Simulation summary

formula  symmetry  case  method  ionization energy [eV]
gallium orthotantalate (GaTaO$_{4}$)  No. 33  (010) surface plane, 13.9 Å thick layer  DFT-r2SCAN  8.30
BiK2Rb(11-20)  P-6m2, #187  d_slab = 15.4 Å  DFT-HSE06  2.70
InCu$_{3}$O$_{2}$ (110) surface  No. 64  9.2 Å thick layer  DFT-r2SCAN  4.67
Ba2YTaO6  I4/m  (100) surface, 5.9 Å film  DFT-HSE06  5.71
TeSe2  -  sheet  DFT-PBEsol  5.54
Li2SrGeS4  I-42m  (100) surface, 16.3 Å film  DFT-HSE06  7.18
ZrSnS$_{4}$ (100) surface  No. 4  18.7 Å thick layer  mBEEF  7.02
CsTlF2  C2/m  (001) surface, 5.4 Å film  DFT (LDA)  5.55